Calculated properties

MoN2F4 [P-1, triclinic], uniaxial strain ε = +1.6% along [100] by DFT-LDA → maximum local spin moment 0.966 μ_B
InAu3 [Pmmn, orthorhombic], ε_biax = -1.5% in the (001) plane by r2SCAN meta-GGA → calculated energy band gap 0.00 eV
HfSe3 [P21/m] by BEEF-vdW → ΔHf -0.99 eV/atom
Zr2HfSe5S [Cm, monoclinic] by r2SCAN+D3(BJ) → D_calc 5.810 g/cc, nearest-neighbor distance averaged over all atoms 2.616 angstrom, unit-cell parameter a 6.500 angstrom, unit-cell edge length b 11.26 angstrom, lattice parameter c 6.151 angstrom, angle between the a and c axes of the conventional cell 90.08 deg